NaPuCO5 [P63/mmc] (+1.2% biaxial strain in the (11-20) plane) was studied in PBE0, where its computed band gap equals 5.21 eV.